First-principles data

At the r2SCAN+rVV10 level, fluorinated m-ZrO$_{2}$($\bar{1}$11) (18.0 F/nm²) with adsorbed Si$_{2}$H$_{6}$ (coverage 0.75 per nm², intact) (remark: the surface is metastable, as it has a lower form; some Bader basins are ill defined) shows a net Bader charge on the adsorbate of 0.09 e. According to rev-vdW-DF2, adsorbed C atom on N-precovered Ru(0001), N precoverage 3.9 × 10¹⁴ cm⁻² (1.02 nm² cell) (remark: the layer rearranges into a higher form than its reference, and a lower one may exist; the search may have missed a lower arrangement of the layer) has a net Bader charge on the adsorbate of -0.60 e, a work function change on adsorption of 0.16 eV and a highest harmonic wavenumber of the adsorbate of 599 cm-1. According to rev-vdW-DF2, CH$_{2}$C(O)CHC(C)O/Mo(321) has a net Bader charge on the adsorbate of -2.49 e, a work function change on adsorption (one adsorbate per 1.11 nm²) of -0.09 eV and a highest harmonic wavenumber of the adsorbate of 3062 cm-1. At the r2SCAN+rVV10 level, SiH2(NMe2)2 adsorbed on bare Rh(111) (coverage 1.01 per nm², intact) (remark: at best metastable, as a reacted form is lower in r2SCAN+rVV10) shows a net Bader charge on the adsorbate of 0.17 e and a work function change on adsorption of -1.04 eV. According to rev-vdW-DF2, CF$_{2}$C(O)CHC(CF$_{2}$)O/Cu(111) has a net Bader charge on the adsorbate of -1.31 e, a work function change on adsorption (one adsorbate per 1.41 nm²) of 0.47 eV and a highest harmonic wavenumber of the adsorbate of 3096 cm-1. According to r2SCAN+rVV10, CO adsorbed on the hydroxylated monoclinic HfO$_{2}$ (001) surface (7.6 bridging OH/nm²) (coverage 0.95 per nm², intact) has a net Bader charge on the adsorbate of -0.01 e and a vacuum level shift on adsorption of -0.27 eV. According to rev-vdW-DF2, CH$_{3}$CH$_{2}$CH$_{2}$C* on Ni/Si-terminated NiSi(111) has a net Bader charge on the adsorbate of -1.60 e, a work function change on adsorption (one adsorbate per 1.16 nm²) of -0.31 eV and a highest harmonic wavenumber of the adsorbate of 3013 cm-1. At the r2SCAN+rVV10 level, XeF$_{2}$ adsorbed on β-Si$_{3}$N$_{4}$(0001) carrying 6.0 F atoms and 6.0 NH groups per square nanometre (coverage 0.67 per nm², intact) (remark: at best metastable, as a reacted form is lower in r2SCAN+rVV10) shows a net Bader charge on the adsorbate of 0.01 e and a vacuum level shift on adsorption of -0.11 eV. According to rev-vdW-DF2, adsorbed HCO on Si-terminated C54-TiSi$_{2}$(111) (remark: some starts fell apart, so it may be short-lived) has a net Bader charge on the adsorbate of -1.73 e, a work function change on adsorption (one adsorbate per 1.36 nm²) of -0.05 eV and a highest harmonic wavenumber of the adsorbate of 3049 cm-1. According to r2SCAN+rVV10, SiMe3Cl adsorbed on α-cristobalite SiO2(101) with 4.9 single silanols per nm² (coverage 0.61 per nm², intact) has a net Bader charge on the adsorbate of 0.04 e and a vacuum level shift on adsorption of -0.52 eV. According to rev-vdW-DF2, Ta(CH$_{3}$C(CH$_{2}$)CH$_{3}$)F$_{4}$ on Al-terminated Al$_{3}$Ta(110) has a net Bader charge on the adsorbate of -1.94 e, a work function change on adsorption (one adsorbate per 1.4 nm²) of 0.35 eV and a highest harmonic wavenumber of the adsorbate of 3038 cm-1. At the r2SCAN+rVV10 level, SiH$_{2}$Cl$_{2}$ adsorbed on the clean RuAl(110) surface (coverage 1.00 per nm², intact) (remark: at best metastable, as a reacted form is lower in r2SCAN+rVV10) shows a net Bader charge on the adsorbate of -0.03 e and a work function change on adsorption of -0.90 eV. At the r2SCAN+rVV10 level, Cl2 adsorbed on bare rutile TiO2(110) (coverage 0.87 per nm², intact) shows a net Bader charge on the adsorbate of 0.05 e and a vacuum level shift on adsorption of -0.39 eV. According to r2SCAN+rVV10, HCHO adsorbed on bare Si(100), with buckled dimers (p(2×2)) (coverage 0.85 per nm², intact) has a net Bader charge on the adsorbate of -1.44 e and a vacuum level shift on adsorption of -0.09 eV. According to rev-vdW-DF2, CO$_{2}$ adsorbed on the CO-precovered (4.3 nm⁻²), Al/Ni-terminated NiAl(110) surface (0.94 nm² cell) has a net Bader charge on the adsorbate of -1.44 e, a work function change on adsorption of 0.28 eV and a highest harmonic wavenumber of the adsorbate of 1305 cm-1. At the r2SCAN+rVV10 level, H adatom on the bare β-Ga$_{2}$O$_{3}$(010) surface (coverage 0.73 per nm²) (remark: a self-trapped state could be lower; the gap nearly closes, so it's sensitive to the cell and method; the surface is metastable, as it has a lower form) shows a net Bader charge on the adsorbate of 0.63 e, a vacuum level shift on adsorption of -0.44 eV and a magnitude of the adsorbate's Hirshfeld spin moment of 0.00 μB.